Simulation summary

AgMnO2 (C2/m, No. 12), +2% biaxial strain in (100), no Poisson relaxation by HSE06 (remark: not the ground state) → lowest zone-center optical phonon frequency (negative if imaginary) 84.93 1/cm
Zn3Cd2In2S8 (F222, No. 22) by HSE06 → cell volume per atom 23 A^3/atom
CsGeBr3 (Pnma) by HSE06 → calculated density 4.155 g/cm^3, average nearest-neighbor distance 2.904 Å, lattice parameter a 9.919 Å, unit-cell parameter b 4.302 Å, lattice constant c 16.68 Å, mean Ge-site bond distance (CN = 6) 2.895 Å
In2Ga2PNAs2 (Pm, No. 6) by MS1 → calculated band-gap energy 0.0 eV
TaNbCN (Imm2, No. 44) by MACE-MPA-0 (machine-learned potential) (remark: without LO-TO splitting) → top zone-centre optical mode 517 1/cm
MoTiSiGe3 (C2, No. 5), -2.25% isotropic strain within the (010) plane by AM05 → cell volume per atom 14 A^3/atom
Cd3Pb2STe4 (R3m, No. 160), cell parameters taken from Cd3Hg2STe4 by PBEsol (remark: without LO-TO splitting) → top zone-centre optical mode 207 1/cm
ordered PtAl0.75Ga0.25 (Im-3m, No. 229) by r2SCAN → ΔHf -0.9 eV/atom